{"formula": "Pca2₁ Hf₀.₅Zr₀.₅O₂ with 12.5% Sc on cation sites, compensated by vacancies on 3.12% of O sites", "case": "clamped to the polar phase's (001) plane at 0% biaxial strain, in its own lowest orientation, one quasi-random Hf14Zr14Sc4O62 cell", "xc": "LDA", "remark": "not checked against measurements", "energy difference from the polar Pca2_1 film, E − E_film(Pca2_1) [meV per formula unit]": 0.0}
{"formula": "oxygen-deficient ZrO₂ in the antipolar Pbca phase, with 1.56% of oxygen sites empty and no charge compensation", "case": "clamped to the polar phase's (001) plane at 0% biaxial strain, in its own lowest orientation, Zr32O63 cell", "xc": "HSE06 on r²SCAN+rVV10 geometries", "remark": "not checked against measurements", "energy difference from the polar Pca2_1 film, E − E_film(Pca2_1) [meV per formula unit]": -8.3}